formula & space group & system & method & remark & result \\
\hline
cubic Rb$_{2}$MnI$_{6}$ & Fm-3m, no. 225 & - & PBEsol+DMFT & - & maximum long-time d-shell magnetic moment in the paramagnetic phase 3.771 Bohr magnetons; maximum instantaneous local moment of a d shell 3.937 Bohr magnetons \\
cubic TaCo$_{2}$Al & Fm-3m, no. 225 & Fe$_{Al}$, 1 of 8 replaced & PBEsol+DMFT & - & maximum long-time d-shell magnetic moment in the paramagnetic phase 2.479 Bohr magnetons; maximum instantaneous local moment of a d shell 2.708 Bohr magnetons \\
rhombohedral SrIrRh$_{2}$Ga$_{4}$ & R-3m, no. 166 & Ba$_{Sr}$, 1 of 4 replaced & PBEsol+DMFT & - & maximum long-time d-shell magnetic moment in the paramagnetic phase 0.040 Bohr magnetons; maximum instantaneous local moment of a d shell 1.160 Bohr magnetons \\
monoclinic Tl$_{2}$Fe$_{3}$S$_{4}$ & C2/m, no. 12 & V$_{Fe}$[0] (site 1 of 2), calculated in a cell of 36 atoms & PBEsol+DMFT & - & maximum long-time d-shell magnetic moment in the paramagnetic phase 2.682 Bohr magnetons; maximum instantaneous local moment of a d shell 2.899 Bohr magnetons \\
Ba2CaRuO6 & I4/m & S substituting for O (site 1 of 2), 8.33% S & PBEsol+DMFT & not the ground state & maximum long-time d-shell magnetic moment in the paramagnetic phase 1.942 Bohr magnetons; maximum instantaneous local moment of a d shell 2.373 Bohr magnetons \\
monoclinic Ca$_{2}$CrTaO$_{6}$ & C2/m, no. 12 & Pb$_{Cr}$, 1 of 4 replaced & PBEsol+DMFT & not the ground state & maximum long-time d-shell magnetic moment in the paramagnetic phase 2.923 Bohr magnetons; maximum instantaneous local moment of a d shell 3.062 Bohr magnetons \\
monoclinic Pt$_{7}$Ni$_{5}$ & P2/m, no. 10 & V$_{Ni}$[0] (next to 6 Ni and 6 Pt), calculated in a cell of 24 atoms & PBEsol+DMFT & - & maximum long-time d-shell magnetic moment in the paramagnetic phase 0.378 Bohr magnetons; maximum instantaneous local moment of a d shell 1.076 Bohr magnetons \\
YMnFeGe$_{2}$ & - & film with its surfaces parallel to the (100) planes, thickness ~8 Å, Cu replacing the outermost Mn atoms & PBEsol+DMFT & - & maximum long-time d-shell magnetic moment in the paramagnetic phase 1.689 Bohr magnetons; maximum instantaneous local moment of a d shell 2.521 Bohr magnetons; quasiparticle mass enhancement 2.679 \\
tetragonal CoPt (101) surface & I4$_{1}$/amd, no. 141 & 10.0 Å thick film & PBEsol+DMFT & - & maximum long-time d-shell magnetic moment in the paramagnetic phase 1.719 Bohr magnetons; maximum instantaneous local moment of a d shell 1.961 Bohr magnetons; quasiparticle mass enhancement 3.574 \\
tetragonal MgTiZn (001) surface & P4/nmm, no. 129 & 10.3 Å thick film & PBEsol+DMFT & - & maximum long-time d-shell magnetic moment in the paramagnetic phase 0.172 Bohr magnetons; maximum instantaneous local moment of a d shell 1.711 Bohr magnetons; quasiparticle mass enhancement 1.172 \\
orthorhombic YTaNbGe$_{2}$ & F222, no. 22 & - & PBEsol+DMFT & - & maximum long-time d-shell magnetic moment in the paramagnetic phase 0.012 Bohr magnetons; maximum instantaneous local moment of a d shell 1.696 Bohr magnetons; quasiparticle mass enhancement 1.028 \\
cubic Cs$_{2}$TlMnCl$_{6}$ & Fm-3m, no. 225 & - & PBEsol+DMFT & - & maximum long-time d-shell magnetic moment in the paramagnetic phase 4.463 Bohr magnetons; maximum instantaneous local moment of a d shell 4.532 Bohr magnetons \\
orthorhombic CrFCl$_{2}$ & Immm, no. 71 & - & PBEsol+DMFT & - & maximum long-time d-shell magnetic moment in the paramagnetic phase 3.005 Bohr magnetons; maximum instantaneous local moment of a d shell 3.143 Bohr magnetons \\
tetragonal Mn$_{2}$IrCo$_{2}$PtGa$_{2}$ & P-4m2, no. 115 & Ir$_{Co}$[0] (site 2 of 2), calculated in a cell of 32 atoms & PBEsol+DMFT & - & maximum long-time d-shell magnetic moment in the paramagnetic phase 3.667 Bohr magnetons; maximum instantaneous local moment of a d shell 3.811 Bohr magnetons \\
tetragonal Co$_{2}$PdNi$_{2}$ (101) surface & I4/mmm, no. 139 & 10.0 Å thick film & PBEsol+DMFT & - & maximum long-time d-shell magnetic moment in the paramagnetic phase 1.753 Bohr magnetons; maximum instantaneous local moment of a d shell 1.929 Bohr magnetons \\
MnFe8 & I4/mmm & (110) surface, 11.8 Å film & PBEsol+DMFT & - & maximum long-time d-shell magnetic moment in the paramagnetic phase 2.126 Bohr magnetons; maximum instantaneous local moment of a d shell 2.588 Bohr magnetons \\